DFT results

Ni substituting for Ti at the (011) twin boundary in C54 TiSi2, 0.88 solute atoms per nm², with a the shortest axis and c the longest by RPBE (remark: not checked against measurements) => segregation energy from the same sort of site in bulk TiSi2 (negative if bound) (most stable site) -0.07 eV